1. TaSiN3 (space group Pc): r2SCAN volume per atom 11.7 A^3/atom
2. Ga2IrO5 (space group P2/m): r2SCAN volume per atom 10.8 A^3/atom